Calculated properties

[r²SCAN on r²SCAN+rVV10 geometries] clean Ru(0001), surface Ru atom (bonded to 9 Ru, and to Si and Cl of the adsorbate; 0.2 Å above the adsorbate-free surface's top heavy atom; one of 3 alike) beside reacted Si2Cl6 (split into ClSi (on Ru), 3 × Cl (on Ru) and Cl2Si (on Ru)), adsorbate coverage of 0.99 per nm² (remark: other products may be lower): initial-state Bader charge of Ru (no core hole) = -0.04 e, Bader charge on core-ionised Ru, counting the hole's positive charge = -0.30 e, spread of the Ru 3d5/2 initial-state shifts across like atoms (highest minus lowest) = 0.19 eV